- interstitial O near the interface of monoclinic HfO2(001) on amorphous SiO2, 0.1 Å into the monoclinic HfO2 from interface 1, bonded to 1 O at charge +2, bonded to 2 Si at charge -2: HSE (remark: one site in one model; a metastable level; includes a wider rearrangement of the stack; the defect moves or rebonds away from this site; not converged with the cell's size; its depth differs with its charge; this method missed its lab check; includes rebonding) vertical charge-transition level from +1 to 0, measured from the m-HfO₂ valence-band maximum 5.29 eV, relaxation energy after the vertical transition from charge +1 to 0 3.92 eV, ΔQ = (Σ mi ΔR_i²)^½ between charge states +1 and 0 27.1 amu^½ Å